Relaxed structures from a DFT study of Zr(NEtMe)4 adsorbed on Si0.5Ge0.5(100), with OH on each dimer's Si and H on its Ge, on alternate sides of the row

They can include metastable forms and reference structures, such as a clean host or a free molecule. Learned potentials proposed many of the starting structures, and made any amorphous part.

A slab (C12Ge56H80N4O8Si56Zr), relaxed in r2SCAN+rVV10 with the first 64 atoms held:
217
Lattice="15.6507 0 0 0 15.6507 0 0 0 35" pbc="T T F"
H 3.106 1.932 5.044
H 12.511 1.949 5.015
H 0.802 1.977 5.049
H 4.72 1.985 5.044
H 7.021 1.953 5.046
H 8.6 1.961 5.017
H 10.97 1.971 5.021
H 14.876 1.952 5.017
H 0.786 5.855 5
H 3.148 5.877 5.029
H 4.722 5.863 5.037
H 7.016 5.871 5.036
H 8.607 5.855 5.006
H 10.966 5.875 5.018
H 12.543 5.861 5.042
H 14.841 5.87 5.036
H 0.775 9.786 5.017
H 3.144 9.796 5.021
H 4.685 9.774 5.015
H 7.051 9.777 5.017
H 8.627 9.803 5.049
H 10.931 9.757 5.044
H 12.545 9.81 5.044
H 14.847 9.778 5.046
H 0.782 13.68 5.006
H 3.14 13.701 5.018
H 4.718 13.687 5.042
H 7.015 13.696 5.036
H 8.612 13.68 5
H 10.973 13.703 5.029
H 12.547 13.688 5.037
H 14.841 13.697 5.036
Si 1.956 1.956 5.959
Si 5.869 1.956 5.959
Ge 9.782 1.956 5.959
Ge 13.694 1.956 5.959
Ge 1.956 5.869 5.959
Si 5.869 5.869 5.959
Ge 9.782 5.869 5.959
Si 13.694 5.869 5.959
Ge 1.956 9.782 5.959
Ge 5.869 9.782 5.959
Si 9.782 9.782 5.959
Si 13.694 9.782 5.959
Ge 1.956 13.694 5.959
Si 5.869 13.694 5.959
Ge 9.782 13.694 5.959
Si 13.694 13.694 5.959
Ge 1.956 0 7.343
Si 5.869 0 7.343
Si 9.782 0 7.343
Si 13.694 0 7.343
Si 1.956 3.913 7.343
Ge 5.869 3.913 7.343
Ge 9.782 3.913 7.343
Ge 13.694 3.913 7.343
Si 1.956 7.825 7.343
Si 5.869 7.825 7.343
Ge 9.782 7.825 7.343
Si 13.694 7.825 7.343
Ge 1.956 11.738 7.343
Ge 5.869 11.738 7.343
Si 9.782 11.738 7.343
Ge 13.694 11.738 7.343
Ge 7.826 0.002 8.715
Ge 0.026 3.929 8.749
Si 11.742 3.938 8.72
Si 3.889 3.963 8.708
Ge 0.001 7.825 8.729
Si 3.912 7.764 8.678
Si 11.765 7.79 8.69
Ge 7.851 11.743 8.736
Si 3.914 11.756 8.713
Si 11.717 11.777 8.704
Si 3.939 15.621 8.686
Si 11.738 15.591 8.67
Ge 7.822 3.959 8.786
Ge 7.795 7.795 8.761
Ge 15.645 11.775 8.785
Ge 15.622 15.63 8.764
Ge 11.763 1.928 9.986
Ge 3.934 1.954 9.993
Ge 3.926 9.753 9.992
Ge 11.765 9.769 9.998
Si 7.809 1.96 10.053
Si 15.638 1.967 10.071
Si 3.929 5.872 10.146
Si 7.799 9.783 10.057
Si 15.626 9.785 10.07
Si 11.759 13.695 10.118
Si 7.79 5.885 10.23
Ge 11.765 5.875 10.178
Ge 15.646 5.88 10.244
Ge 3.933 13.697 10.154
Ge 7.815 13.701 10.204
Si 15.616 13.709 10.211
Ge 1.957 1.947 11.398
Si 5.884 1.932 11.35
Ge 9.775 1.945 11.368
Si 13.7 1.97 11.364
Si 13.702 9.75 11.379
Ge 1.943 9.774 11.382
Si 5.87 9.796 11.36
Ge 9.768 9.759 11.37
Si 13.664 13.716 11.547
Si 5.84 5.9 11.577
Ge 9.759 5.903 11.634
Ge 1.933 13.723 11.607
Si 5.866 13.685 11.616
Ge 9.833 13.687 11.596
Ge 2.015 5.885 11.657
Si 13.691 5.885 11.665
Si 5.886 0.086 12.819
Si 13.716 0.098 12.797
Ge 5.855 3.814 12.839
Si 5.88 7.947 12.821
Si 5.85 11.639 12.835
Ge 13.656 11.66 12.834
Si 1.943 0.094 12.902
Ge 9.777 0.08 12.939
Ge 9.809 3.812 12.932
Si 13.681 3.808 12.85
Si 9.757 7.943 12.913
Si 13.728 7.937 12.902
Ge 9.79 11.633 12.935
Ge 1.978 11.66 12.925
Ge 1.993 3.807 12.997
Ge 1.925 7.948 12.996
Si 15.632 0.649 14.071
Ge 3.936 0.681 14.089
Si 7.779 0.673 14.114
Ge 11.812 0.743 14.112
Ge 7.804 3.133 14.149
Ge 15.585 3.111 14.13
Si 11.798 3.194 14.111
Si 7.797 8.506 14.085
Ge 3.983 8.614 14.141
Ge 11.739 8.563 14.102
Ge 7.76 10.973 14.123
Si 11.753 10.999 14.136
Ge 15.615 11.027 14.137
Si 3.964 11.054 14.118
Si 3.989 3.128 14.161
Si 15.598 8.569 14.255
H 3.994 0.118 15.527
H 1.576 6.435 15.473
H 15.542 11.659 15.535
O 7.81 0.027 15.645
H 11.885 0.208 15.561
H 15.49 3.594 15.59
H 7.762 3.657 15.597
O 7.824 7.849 15.611
H 4.083 8.112 15.594
H 11.702 8.067 15.558
H 7.721 11.502 15.567
O 0.015 15.649 15.601
O 4.296 3.626 15.711
O 11.886 3.779 15.667
O 11.814 11.439 15.739
O 4.002 11.562 15.702
O 15.57 8.088 15.783
H 1.786 4.742 15.864
H 11.691 12.372 15.933
H 3.879 12.504 15.851
H 14.861 0.09 16.118
H 6.993 7.867 16.094
H 7.014 0.142 16.17
H 11.091 3.664 16.194
C 2.016 5.759 16.207
H 3.108 5.888 16.172
H 13.996 5.943 16.162
H 3.561 3.651 16.33
H 12.278 6.13 16.552
H 13.508 8.163 16.707
C 13.291 6.184 16.958
H 1.753 3.233 17.449
H 1.219 11.243 17.356
N 1.491 6.023 17.533
N 13.588 7.523 17.497
H 13.384 5.436 17.746
H 15.401 10.34 17.701
Zr 0.343 7.701 17.832
H 3.753 7.755 17.808
H 3.386 10.241 17.886
H 12.698 10.038 18.012
H 11.585 7.779 18.098
C 0.767 10.542 18.072
N 1.532 9.322 18.188
C 1.562 3.686 18.426
H 3.168 5.133 18.42
C 2.068 5.126 18.521
C 12.594 7.936 18.503
H 0.483 3.65 18.585
C 2.894 9.57 18.608
C 3.702 8.295 18.756
C 12.783 9.388 18.888
H 0.661 11.065 19.037
H 4.718 8.524 19.08
H 2.044 3.058 19.18
H 14.681 5.497 19.42
H 12.706 7.284 19.37
H 13.757 9.543 19.358
H 1.848 5.516 19.517
H 3.248 7.627 19.491
H 12.017 9.695 19.6
H 2.886 10.11 19.572
N 15.584 7.34 19.864
C 14.939 6.115 20.285
H 0.492 9.202 20.585
H 15.582 5.492 20.923
H 14.013 6.298 20.856
C 0.148 8.243 20.982
H 2.13 7.565 21.535
H 14.842 8.436 21.5
C 1.165 7.752 22.011
H 0.842 6.831 22.498
H 1.31 8.503 22.791

A slab (C12Ge56H80N4O8Si56Zr), relaxed in r2SCAN+rVV10 with the first 64 atoms held:
217
Lattice="15.6507 0 0 0 15.6507 0 0 0 35" pbc="T T F"
H 3.106 1.932 5.044
H 12.511 1.949 5.015
H 0.802 1.977 5.049
H 4.72 1.985 5.044
H 7.021 1.953 5.046
H 8.6 1.961 5.017
H 10.97 1.971 5.021
H 14.876 1.952 5.017
H 0.786 5.855 5
H 3.148 5.877 5.029
H 4.722 5.863 5.037
H 7.016 5.871 5.036
H 8.607 5.855 5.006
H 10.966 5.875 5.018
H 12.543 5.861 5.042
H 14.841 5.87 5.036
H 0.775 9.786 5.017
H 3.144 9.796 5.021
H 4.685 9.774 5.015
H 7.051 9.777 5.017
H 8.627 9.803 5.049
H 10.931 9.757 5.044
H 12.545 9.81 5.044
H 14.847 9.778 5.046
H 0.782 13.68 5.006
H 3.14 13.701 5.018
H 4.718 13.687 5.042
H 7.015 13.696 5.036
H 8.612 13.68 5
H 10.973 13.703 5.029
H 12.547 13.688 5.037
H 14.841 13.697 5.036
Si 1.956 1.956 5.959
Si 5.869 1.956 5.959
Ge 9.782 1.956 5.959
Ge 13.694 1.956 5.959
Ge 1.956 5.869 5.959
Si 5.869 5.869 5.959
Ge 9.782 5.869 5.959
Si 13.694 5.869 5.959
Ge 1.956 9.782 5.959
Ge 5.869 9.782 5.959
Si 9.782 9.782 5.959
Si 13.694 9.782 5.959
Ge 1.956 13.694 5.959
Si 5.869 13.694 5.959
Ge 9.782 13.694 5.959
Si 13.694 13.694 5.959
Ge 1.956 0 7.343
Si 5.869 0 7.343
Si 9.782 0 7.343
Si 13.694 0 7.343
Si 1.956 3.913 7.343
Ge 5.869 3.913 7.343
Ge 9.782 3.913 7.343
Ge 13.694 3.913 7.343
Si 1.956 7.825 7.343
Si 5.869 7.825 7.343
Ge 9.782 7.825 7.343
Si 13.694 7.825 7.343
Ge 1.956 11.738 7.343
Ge 5.869 11.738 7.343
Si 9.782 11.738 7.343
Ge 13.694 11.738 7.343
Ge 7.825 0.002 8.718
Ge 0.026 3.927 8.747
Si 11.741 3.937 8.719
Si 3.889 3.963 8.708
Ge 0 7.827 8.729
Si 3.913 7.762 8.677
Si 11.766 7.79 8.69
Ge 7.851 11.744 8.737
Si 3.914 11.756 8.714
Si 11.716 11.779 8.703
Si 3.94 15.623 8.686
Si 11.738 15.593 8.671
Ge 7.822 3.957 8.785
Ge 7.795 7.796 8.762
Ge 15.647 11.776 8.787
Ge 15.62 15.629 8.764
Ge 11.76 1.93 9.988
Ge 3.931 1.954 9.995
Ge 3.931 9.751 9.989
Ge 11.766 9.772 9.995
Si 7.801 1.961 10.056
Si 15.632 1.966 10.07
Si 3.93 5.871 10.144
Si 7.805 9.784 10.059
Si 15.632 9.786 10.072
Si 11.759 13.696 10.119
Si 7.79 5.884 10.227
Ge 11.764 5.873 10.177
Ge 15.645 5.879 10.239
Ge 3.935 13.699 10.152
Ge 7.816 13.701 10.21
Si 15.619 13.71 10.215
Ge 1.949 1.943 11.394
Si 5.877 1.94 11.359
Ge 9.769 1.941 11.365
Si 13.697 1.976 11.368
Ge 1.952 9.766 11.384
Si 5.875 9.796 11.358
Ge 9.775 9.757 11.375
Si 13.703 9.757 11.374
Si 13.663 13.72 11.549
Ge 2.013 5.884 11.65
Si 5.842 5.895 11.575
Ge 9.757 5.899 11.63
Ge 1.94 13.731 11.608
Si 5.864 13.69 11.62
Ge 9.837 13.684 11.602
Si 13.692 5.88 11.661
Si 5.879 0.092 12.823
Si 13.716 0.102 12.798
Si 5.886 7.944 12.812
Si 5.865 11.64 12.833
Ge 13.659 11.664 12.837
Si 1.947 0.1 12.911
Ge 9.773 0.08 12.941
Ge 5.836 3.821 12.858
Ge 9.798 3.808 12.925
Si 13.679 3.811 12.863
Si 9.761 7.935 12.916
Si 13.728 7.936 12.882
Ge 9.804 11.628 12.944
Ge 2.001 11.661 12.911
Ge 1.984 3.807 12.982
Ge 1.925 7.938 13.003
Ge 3.938 0.679 14.11
Si 7.773 0.667 14.117
Ge 11.81 0.743 14.11
Si 15.63 0.65 14.075
Ge 15.59 3.114 14.136
Si 11.784 3.193 14.107
Si 7.8 8.506 14.082
Ge 11.749 8.542 14.105
Ge 3.988 8.616 14.129
Ge 7.77 10.971 14.126
Ge 15.638 11.036 14.112
Si 3.987 11.071 14.114
Si 3.951 3.115 14.17
Ge 7.797 3.129 14.15
Si 15.588 8.589 14.229
Si 11.765 10.982 14.151
H 3.991 0.121 15.543
H 15.599 11.653 15.516
O 7.795 0.016 15.644
H 11.882 0.212 15.56
H 15.519 3.594 15.598
H 7.768 3.655 15.599
H 1.28 6.288 15.551
O 7.823 7.851 15.611
H 11.734 8.007 15.553
H 4.105 8.098 15.581
H 7.725 11.495 15.571
O 4.132 11.719 15.634
O 15.649 15.644 15.601
O 11.839 3.776 15.667
O 4.075 3.503 15.775
O 15.511 8.151 15.771
O 11.834 11.412 15.757
H 3.901 4.419 16.013
H 2.981 6.097 15.963
H 11.734 12.348 15.955
H 14.855 0.123 16.126
H 7.01 7.94 16.116
H 6.947 15.601 16.093
H 11.03 3.653 16.174
H 14.407 5.964 16.221
C 1.949 5.92 16.328
H 3.417 11.543 16.254
H 1.795 4.837 16.409
H 12.679 5.779 16.563
H 13.382 8.021 16.767
C 13.646 6.044 16.996
N 13.636 7.415 17.548
H 3.473 9.355 17.452
H 15.57 11.761 17.519
N 1.72 6.61 17.58
H 14.535 10.366 17.744
H 13.87 5.333 17.793
Zr 0.277 8.072 17.835
H 2.28 11.573 17.881
H 2.942 4.048 18.137
N 0.929 9.999 18.123
C 15.426 10.871 18.148
H 11.64 7.167 18.166
H 12.181 9.64 18.177
H 3.686 6.422 18.293
C 3.354 9.778 18.453
C 2.135 10.678 18.519
C 2.656 6.174 18.609
C 12.583 7.552 18.575
H 4.261 10.33 18.704
C 2.595 4.685 18.951
C 12.412 8.987 19.024
H 1.575 4.389 19.201
H 3.254 8.945 19.152
H 15.174 11.217 19.164
H 12.862 6.914 19.415
H 15.2 5.685 19.53
H 2.456 6.753 19.513
H 13.312 9.35 19.52
H 2.029 11.084 19.541
H 11.584 9.059 19.73
H 3.231 4.481 19.816
N 0.008 7.703 19.893
C 15.344 6.372 20.369
H 0.076 9.667 20.575
H 0.493 5.938 20.987
H 14.427 6.354 20.982
C 0.065 8.655 20.988
H 2.204 8.627 21.322
H 14.803 8.577 21.606
C 1.284 8.496 21.897
H 1.315 7.514 22.369
H 1.271 9.245 22.692

A slab (C12Ge56H80N4O8Si56Zr), relaxed in r2SCAN+rVV10 with the first 64 atoms held:
217
Lattice="15.6507 0 0 0 15.6507 0 0 0 35" pbc="T T F"
H 3.106 1.932 5.044
H 12.511 1.949 5.015
H 0.802 1.977 5.049
H 4.72 1.985 5.044
H 7.021 1.953 5.046
H 8.6 1.961 5.017
H 10.97 1.971 5.021
H 14.876 1.952 5.017
H 0.786 5.855 5
H 3.148 5.877 5.029
H 4.722 5.863 5.037
H 7.016 5.871 5.036
H 8.607 5.855 5.006
H 10.966 5.875 5.018
H 12.543 5.861 5.042
H 14.841 5.87 5.036
H 0.775 9.786 5.017
H 3.144 9.796 5.021
H 4.685 9.774 5.015
H 7.051 9.777 5.017
H 8.627 9.803 5.049
H 10.931 9.757 5.044
H 12.545 9.81 5.044
H 14.847 9.778 5.046
H 0.782 13.68 5.006
H 3.14 13.701 5.018
H 4.718 13.687 5.042
H 7.015 13.696 5.036
H 8.612 13.68 5
H 10.973 13.703 5.029
H 12.547 13.688 5.037
H 14.841 13.697 5.036
Si 1.956 1.956 5.959
Si 5.869 1.956 5.959
Ge 9.782 1.956 5.959
Ge 13.694 1.956 5.959
Ge 1.956 5.869 5.959
Si 5.869 5.869 5.959
Ge 9.782 5.869 5.959
Si 13.694 5.869 5.959
Ge 1.956 9.782 5.959
Ge 5.869 9.782 5.959
Si 9.782 9.782 5.959
Si 13.694 9.782 5.959
Ge 1.956 13.694 5.959
Si 5.869 13.694 5.959
Ge 9.782 13.694 5.959
Si 13.694 13.694 5.959
Ge 1.956 0 7.343
Si 5.869 0 7.343
Si 9.782 0 7.343
Si 13.694 0 7.343
Si 1.956 3.913 7.343
Ge 5.869 3.913 7.343
Ge 9.782 3.913 7.343
Ge 13.694 3.913 7.343
Si 1.956 7.825 7.343
Si 5.869 7.825 7.343
Ge 9.782 7.825 7.343
Si 13.694 7.825 7.343
Ge 1.956 11.738 7.343
Ge 5.869 11.738 7.343
Si 9.782 11.738 7.343
Ge 13.694 11.738 7.343
Ge 7.826 0.004 8.714
Ge 0.026 3.929 8.749
Si 11.742 3.938 8.72
Si 3.889 3.962 8.708
Ge 0 7.826 8.729
Si 3.913 7.763 8.679
Si 11.766 7.789 8.691
Ge 7.85 11.744 8.735
Si 3.914 11.756 8.713
Si 11.717 11.777 8.704
Si 3.939 15.621 8.687
Si 11.738 15.592 8.671
Ge 7.822 3.958 8.785
Ge 7.794 7.794 8.761
Ge 15.645 11.776 8.786
Ge 15.621 15.631 8.764
Ge 11.761 1.929 9.988
Ge 3.932 1.954 9.994
Ge 3.928 9.753 9.992
Ge 11.768 9.769 9.998
Si 7.809 1.96 10.054
Si 15.637 1.967 10.072
Si 3.929 5.87 10.146
Si 7.798 9.783 10.054
Si 15.626 9.786 10.071
Si 11.76 13.695 10.118
Si 7.791 5.884 10.229
Ge 11.765 5.873 10.18
Ge 15.645 5.88 10.243
Ge 3.932 13.697 10.154
Ge 7.813 13.703 10.202
Si 15.617 13.71 10.212
Ge 1.955 1.945 11.399
Si 5.883 1.933 11.35
Ge 9.773 1.944 11.37
Si 13.7 1.972 11.364
Si 13.703 9.75 11.384
Ge 1.944 9.772 11.381
Si 5.872 9.795 11.362
Ge 9.767 9.752 11.364
Si 13.665 13.72 11.548
Si 5.842 5.897 11.576
Ge 9.758 5.898 11.634
Ge 1.933 13.728 11.609
Si 5.865 13.689 11.617
Ge 9.831 13.694 11.592
Ge 2.013 5.88 11.654
Si 13.691 5.883 11.667
Si 5.88 0.089 12.819
Si 13.714 0.101 12.796
Ge 5.857 3.814 12.841
Si 5.88 7.943 12.82
Si 5.86 11.642 12.835
Ge 13.666 11.664 12.835
Si 1.944 0.097 12.908
Ge 9.775 0.081 12.942
Ge 9.807 3.809 12.935
Si 13.682 3.808 12.854
Si 9.759 7.939 12.911
Si 13.726 7.936 12.906
Ge 9.79 11.633 12.915
Ge 1.986 11.661 12.917
Ge 1.992 3.805 12.996
Ge 1.928 7.943 12.992
Si 15.627 0.643 14.074
Ge 3.935 0.683 14.098
Si 7.773 0.664 14.116
Ge 11.811 0.739 14.114
Ge 15.586 3.107 14.133
Si 11.798 3.187 14.11
Si 7.799 8.502 14.081
Ge 3.982 8.624 14.133
Ge 11.736 8.583 14.096
Ge 7.77 10.969 14.118
Si 11.755 11.033 14.121
Ge 15.626 11.027 14.134
Si 3.977 11.077 14.111
Si 3.989 3.128 14.157
Ge 7.803 3.126 14.154
Si 15.603 8.572 14.247
H 3.996 0.128 15.534
H 1.624 6.488 15.486
H 15.562 11.649 15.538
O 7.785 0.009 15.641
H 11.885 0.209 15.562
H 15.495 3.595 15.593
H 7.761 3.656 15.6
O 7.822 7.856 15.613
H 4.08 8.118 15.587
H 11.693 8.09 15.555
H 7.741 11.498 15.565
O 4.101 11.735 15.631
O 15.642 15.637 15.6
O 4.291 3.641 15.704
O 11.885 3.765 15.669
O 11.856 11.627 15.673
O 15.581 8.11 15.784
H 1.783 4.784 15.864
H 14.793 15.59 16.049
H 14.03 5.921 16.124
H 6.974 7.817 16.064
H 11.018 11.813 16.105
H 6.931 15.577 16.074
H 11.103 3.61 16.208
C 2.033 5.792 16.219
H 3.128 5.89 16.202
H 3.326 11.652 16.194
H 3.578 3.576 16.346
H 12.301 6.109 16.461
H 13.511 8.142 16.664
C 13.3 6.16 16.899
H 1.769 3.27 17.447
N 1.497 6.059 17.541
N 13.58 7.498 17.452
H 1.13 11.323 17.465
H 13.366 5.411 17.687
H 15.331 10.373 17.731
Zr 0.321 7.715 17.827
H 3.735 7.878 17.855
H 11.564 7.736 18.012
H 12.68 10.005 17.97
H 3.315 10.348 18.052
C 0.681 10.577 18.141
N 1.468 9.371 18.229
C 1.558 3.717 18.423
C 12.563 7.897 18.44
C 2.058 5.157 18.534
H 3.159 5.167 18.451
H 0.475 3.675 18.558
C 2.803 9.627 18.715
C 3.643 8.37 18.826
C 12.736 9.347 18.842
H 0.539 11.065 19.119
H 2.026 3.087 19.182
H 4.643 8.611 19.191
H 12.661 7.239 19.304
H 13.695 9.5 19.341
H 14.661 5.483 19.363
H 1.818 5.541 19.528
H 3.186 7.658 19.516
H 11.948 9.646 19.535
H 2.751 10.123 19.701
N 15.53 7.333 19.849
C 14.896 6.092 20.241
H 0.391 9.195 20.608
H 13.958 6.253 20.799
H 15.537 5.468 20.881
C 0.056 8.224 20.983
H 14.736 8.394 21.485
H 2.036 7.568 21.567
C 1.059 7.734 22.026
H 0.741 6.802 22.494
H 1.176 8.476 22.819

The free adsorbate (C12H32N4Zr), relaxed in r2SCAN+rVV10:
49
C12H32N4Zr
Zr 0.157 0.025 -0.275
C -1.566 3.872 0.274
C -1.911 2.385 0.274
N -1.126 1.596 -0.654
C -1.444 1.847 -2.045
H -0.51 4.017 0.509
H -1.762 4.33 -0.697
H -2.162 4.406 1.017
H -2.986 2.265 0.052
H -1.761 1.983 1.282
H -0.925 1.128 -2.691
H -2.523 1.738 -2.242
H -1.148 2.849 -2.384
C -1.132 -1.75 3.483
C -0.021 -1.731 2.436
N 0.095 -0.482 1.715
C 0.518 0.639 2.53
H -2.096 -1.517 3.025
H -0.95 -1.021 4.274
H -1.201 -2.734 3.951
H 0.937 -1.97 2.93
H -0.198 -2.527 1.705
H -0.245 0.97 3.247
H 0.743 1.51 1.895
H 1.437 0.416 3.096
C -2.592 -1.615 -0.562
C -1.593 -2.246 -1.519
N -0.281 -1.632 -1.447
C 0.638 -2.269 -2.368
H -2.75 -0.558 -0.793
H -2.246 -1.687 0.474
H -3.556 -2.12 -0.624
H -1.509 -3.323 -1.297
H -1.986 -2.184 -2.548
H 1.619 -1.791 -2.329
H 0.279 -2.209 -3.407
H 0.769 -3.338 -2.137
C 3.141 -1.237 0.426
C 3.313 -0.061 -0.52
N 2.063 0.585 -0.863
C 2.289 1.717 -1.74
H 4.098 -1.731 0.598
H 2.453 -1.983 0.015
H 2.745 -0.914 1.39
H 3.811 -0.408 -1.443
H 4.007 0.668 -0.068
H 2.786 1.413 -2.674
H 2.929 2.477 -1.267
H 1.347 2.202 -2.004

A slab (Ge56H48O8Si56), relaxed in r2SCAN+rVV10 with the first 64 atoms held:
168
Lattice="15.6507 0 0 0 15.6507 0 0 0 28" pbc="T T F"
H 3.106 1.932 5.044
H 12.511 1.949 5.015
H 0.802 1.977 5.049
H 4.72 1.985 5.044
H 7.021 1.953 5.046
H 8.6 1.961 5.017
H 10.97 1.971 5.021
H 14.876 1.952 5.017
H 0.786 5.855 5
H 3.148 5.877 5.029
H 4.722 5.863 5.037
H 7.016 5.871 5.036
H 8.607 5.855 5.006
H 10.966 5.875 5.018
H 12.543 5.861 5.042
H 14.841 5.87 5.036
H 0.775 9.786 5.017
H 3.144 9.796 5.021
H 4.685 9.774 5.015
H 7.051 9.777 5.017
H 8.627 9.803 5.049
H 10.931 9.757 5.044
H 12.545 9.81 5.044
H 14.847 9.778 5.046
H 0.782 13.68 5.006
H 3.14 13.701 5.018
H 4.718 13.687 5.042
H 7.015 13.696 5.036
H 8.612 13.68 5
H 10.973 13.703 5.029
H 12.547 13.688 5.037
H 14.841 13.697 5.036
Si 1.956 1.956 5.959
Si 5.869 1.956 5.959
Ge 9.782 1.956 5.959
Ge 13.694 1.956 5.959
Ge 1.956 5.869 5.959
Si 5.869 5.869 5.959
Ge 9.782 5.869 5.959
Si 13.694 5.869 5.959
Ge 1.956 9.782 5.959
Ge 5.869 9.782 5.959
Si 9.782 9.782 5.959
Si 13.694 9.782 5.959
Ge 1.956 13.694 5.959
Si 5.869 13.694 5.959
Ge 9.782 13.694 5.959
Si 13.694 13.694 5.959
Ge 1.956 0 7.343
Si 5.869 0 7.343
Si 9.782 0 7.343
Si 13.694 0 7.343
Si 1.956 3.913 7.343
Ge 5.869 3.913 7.343
Ge 9.782 3.913 7.343
Ge 13.694 3.913 7.343
Si 1.956 7.825 7.343
Si 5.869 7.825 7.343
Ge 9.782 7.825 7.343
Si 13.694 7.825 7.343
Ge 1.956 11.738 7.343
Ge 5.869 11.738 7.343
Si 9.782 11.738 7.343
Ge 13.694 11.738 7.343
Ge 7.825 0.005 8.722
Ge 0.025 3.922 8.743
Si 11.74 3.933 8.716
Si 3.891 3.958 8.704
Ge 0 7.83 8.722
Si 3.914 7.765 8.675
Si 11.765 7.791 8.689
Ge 7.851 11.747 8.742
Si 3.914 11.758 8.715
Si 11.716 11.784 8.704
Si 3.94 15.617 8.689
Si 11.739 15.59 8.676
Ge 7.822 3.957 8.787
Ge 7.795 7.797 8.762
Ge 15.647 11.782 8.787
Ge 15.62 15.622 8.762
Ge 11.759 1.929 9.99
Ge 3.937 1.951 9.991
Ge 3.934 9.754 9.99
Ge 11.762 9.776 9.992
Si 7.804 1.964 10.065
Si 15.63 1.958 10.062
Si 3.94 5.869 10.132
Si 7.805 9.783 10.061
Si 15.629 9.79 10.065
Si 11.765 13.695 10.132
Si 7.792 5.885 10.227
Ge 11.755 5.87 10.167
Ge 15.64 5.88 10.22
Ge 3.93 13.695 10.166
Ge 7.815 13.706 10.219
Si 15.617 13.711 10.227
Ge 1.95 1.928 11.376
Si 5.876 1.944 11.366
Ge 9.774 1.948 11.376
Si 13.7 1.97 11.364
Ge 1.949 9.774 11.376
Si 5.875 9.795 11.363
Ge 9.775 9.754 11.377
Si 13.701 9.769 11.366
Ge 2.014 5.868 11.612
Si 5.844 5.895 11.574
Ge 9.758 5.901 11.634
Si 13.686 5.869 11.634
Ge 1.932 13.726 11.633
Si 5.86 13.695 11.633
Ge 9.839 13.693 11.612
Si 13.67 13.72 11.574
Si 5.875 0.101 12.838
Si 13.716 0.114 12.817
Si 13.687 3.811 12.842
Si 5.891 7.94 12.816
Si 13.7 7.927 12.839
Si 5.862 11.637 12.84
Si 1.947 0.11 12.922
Ge 1.976 3.802 12.939
Ge 5.835 3.826 12.864
Ge 9.805 3.817 12.938
Si 9.773 7.935 12.922
Ge 1.979 11.643 12.938
Ge 9.801 11.627 12.939
Ge 13.661 11.652 12.864
Ge 9.783 0.092 12.956
Ge 1.958 7.918 12.956
Ge 3.934 0.711 14.125
Si 7.777 0.675 14.124
Si 15.634 0.678 14.086
Ge 11.814 0.776 14.134
Ge 15.597 3.144 14.128
Si 11.806 3.236 14.119
Si 7.809 8.504 14.086
Ge 11.76 8.536 14.125
Si 15.602 8.501 14.124
Ge 3.988 8.602 14.134
Ge 7.771 10.97 14.128
Si 3.98 11.061 14.118
Ge 7.798 3.137 14.156
Si 3.927 3.154 14.159
Si 11.752 10.98 14.159
Ge 15.624 10.963 14.156
O 0.017 0.022 15.61
O 7.806 0.023 15.649
H 3.983 0.154 15.558
H 11.885 0.231 15.578
H 7.761 3.664 15.604
H 15.557 3.668 15.573
O 11.936 3.886 15.639
O 7.842 7.848 15.61
O 15.632 7.849 15.649
H 11.808 7.98 15.558
H 4.06 8.057 15.578
H 7.731 11.494 15.572
H 15.587 11.489 15.604
O 4.112 11.713 15.638
O 3.97 3.608 15.752
O 11.796 11.435 15.752
H 3.822 4.538 15.946
H 11.646 12.364 15.946
H 14.796 7.822 16.124
H 6.971 15.644 16.124
H 14.9 0.182 16.164
H 11.144 3.878 16.182
H 7.075 8.011 16.165
H 3.319 11.707 16.18
